Computed values

- TaNbW2S8 (No. 187), neutral Ta monovacancy (VTa), 48-atom supercell: r²SCAN+D3(BJ) electronic DOS in a window of about ±0.4 eV centered on the Fermi energy 0.318 states/eV per atom
- Pd5SnSi (No. 123), Al incorporated on the Si sublattice (AlSi), substitution level 1/4: HSE06 electronic DOS in a window of about ±0.4 eV centered on the Fermi energy 0.175 states/eV per atom
- Sn8Ge7Si (No. 156), neutral native Sn interstitial (Sn_i), 48-atom supercell: r²SCAN electronic DOS in a window of about ±0.4 eV centered on the Fermi energy 0.152 states/eV per atom
- TaW3S2Se6 (No. 25), neutral W monovacancy (VW) (site 2 of 3), 24-atom supercell: HSE12 electronic DOS in a window of about ±0.4 eV centered on the Fermi energy 0.176 states/eV per atom
- Nb3Ru4Ga (No. 166), neutral Nb monovacancy (VNb) (14-fold site), 32-atom supercell: r²SCAN electronic DOS in a window of about ±0.4 eV centered on the Fermi energy 0.555 states/eV per atom
- SrY3Pd4 (No. 8): optB88-vdW electronic DOS in a window of about ±0.4 eV centered on the Fermi energy 0.637 states/eV per atom
- SrMg8Zn4 (No. 139), neutral interstitial N atom (N_i), 52-atom supercell: vdW-DF-cx electronic DOS in a window of about ±0.4 eV centered on the Fermi energy 0.386 states/eV per atom
- Bi3Se4 (R-3m), Br substituting for Se (6-fold site), 1 in 16: HSE06+D3(BJ) electronic DOS in a window of about ±0.4 eV centered on the Fermi energy 0.342 states/eV per atom
- TaNbSi2P2 (No. 99), C incorporated on the P sublattice (CP) (next to 4 Nb, 4 P and 1 Ta), substitution level 1/16: r²SCAN+SOC electronic DOS in a window of about ±0.4 eV centered on the Fermi energy 0.220 states/eV per atom
- YRh5SnP2 (No. 123): HSE06 electronic DOS in a window of about ±0.4 eV centered on the Fermi energy 0.238 states/eV per atom
- ScPtGa (No. 62): PBEsol electronic DOS in a window of about ±0.4 eV centered on the Fermi energy 0.511 states/eV per atom
- TlAuSe (No. 12): r²SCAN electronic DOS in a window of about ±0.4 eV centered on the Fermi energy 0.083 states/eV per atom
- rhombohedral Bi (R-3m), Sb substituting for Bi, 1 in 32: HISS (remark: doubtful) electronic DOS in a window of about ±0.4 eV centered on the Fermi energy 0.089 states/eV per atom
- SnGe7 (C2/m), Bi substituting for Sn, 1 in 4: PBEsol electronic DOS in a window of about ±0.4 eV centered on the Fermi energy 0.160 states/eV per atom
- Ti6ZnBi (No. 200), Sb incorporated on the Bi sublattice (SbBi), substitution level 1/4: r²SCAN electronic DOS in a window of about ±0.4 eV centered on the Fermi energy 1.296 states/eV per atom
- NbW2Pt2Si6 (Cm): PBEsol electronic DOS in a window of about ±0.4 eV centered on the Fermi energy 0.446 states/eV per atom, arithmetic mean of the Voigt and Reuss shear moduli 74.81 GPa, isotropic Young's modulus in the Voigt–Reuss–Hill (VRH) scheme 200.0 GPa, highest Γ-point phonon frequency of the simulation cell 399.2 cm⁻¹, VRH Poisson's ratio 0.337, longitudinal acoustic velocity (polycrystalline average) 5.317 km s⁻¹